DFT results

Nb1 Ti1 (space group #25); PET-OMat-S (machine-learned potential); E_form: 0.05 eV/atom
Hg2 Mg1 S3 (space group #164); PET-OMAD-S (machine-learned potential); minimum optical phonon frequency ω_min at the Γ point (imaginary modes negative): -93.16 cm-1